Within PET-OMat-S (machine-learned potential), ZrRuTe (F-43m, #216) is found to have a compression modulus of 119 GPa.
Ti<sub>2</sub>Ta<sub>3</sub>VC<sub>4</sub> (C2, #5) was studied in DFT (PBEsol) (remark: doubtful: it relaxed to a cell whose proportions differ from the given one's by over 8%), where its compression modulus equals 223 GPa.
HgGaF4 (P-1) was studied in rVV10, where its compression modulus equals 42 GPa.
Within DFT (PBEsol), Cd4Zn2SSe5 (P3m1) is found to have a compression modulus of 56 GPa.
Ti<sub>3</sub>ZnC<sub>2</sub> MAX phase was studied in DFT (PBEsol), where its compression modulus equals 157 GPa.
Within PET-OMat-S (machine-learned potential), NbWSiP (Imm2, #44) is found to have a compression modulus of 189 GPa.
Within r2SCAN meta-GGA, TaNb<sub>2</sub>Mn<sub>3</sub>Co<sub>3</sub>Ga<sub>3</sub> (Imm2, #44) is found to have a compression modulus of 226 GPa.
Within DFT (PBEsol), MoNb (Fd-3m) is found to have a compression modulus of 235 GPa.
Ga4PAs2Sb (P-42m) was studied in GFN1-xTB (tight binding), where its compression modulus equals 60 GPa.
Ti<sub>2</sub>MoZn (Fm-3m, #225) was studied in PET-OMat-S (machine-learned potential), where its compression modulus equals 139 GPa.
Within DFT (PBEsol), Ti<sub>2</sub>PdCu (P4/mmm, #123) is found to have a compression modulus of 158 GPa.
Within HSE06 hybrid DFT, VPd2Ag (P4/mmm) is found to have a compression modulus of 154 GPa.
CsIrS2 (R-3m, No. 166) was studied in DFT (PBEsol), where its compression modulus equals 78 GPa.
Within DFT (PBEsol), Ca<sub>2</sub>PdH<sub>4</sub> (I4/mmm, #139) is found to have a compression modulus of 52 GPa.
barium triselenide (P4/mbm, #127) was studied in rev-vdW-DF2, where its compression modulus equals 45 GPa.
MgRuGa (Cmcm, #63) was studied in HSE06 hybrid DFT, where its compression modulus equals 74 GPa.
Y<sub>2</sub>ZnC (P6<sub>3</sub>/mmc, #194) was studied in PET-OMat-S (machine-learned potential), where its compression modulus equals 55 GPa.
Within DFT (PBEsol), HfO2 (P42/nmc) (at 5 GPa) is found to have a compression modulus of 233 GPa. In the lab, HfO2 (PbCl2 type, Pnma) at ambient pressure shows a bulk modulus of 340 GPa.
Within DFT (PBEsol), RuCu<sub>3</sub> (P-6m2, #187) is found to have a compression modulus of 202 GPa.
Sr<sub>2</sub>CdBiSb (Cmc2<sub>1</sub>, #36) was studied in PET-OMat-S (machine-learned potential), where its compression modulus equals 27 GPa.
Within PET-OMat-S (machine-learned potential), NaInTe<sub>2</sub> (P-3m1, #164) is found to have a compression modulus of 27 GPa.
Within DFT (PBEsol), Ti<sub>2</sub>CrMn<sub>2</sub>Fe (C2/m, #12) is found to have a compression modulus of 210 GPa.
SrAgGe3 (I4mm) was studied in SevenNet-0 (machine-learned potential), where its compression modulus equals 56 GPa.
Within PET-MAD-S 1.6+D3(BJ) (machine-learned potential), ordered Ge<sub>0.2</sub>Si<sub>0.8</sub>C (I-4m2, #119) is found to have a compression modulus of 206 GPa.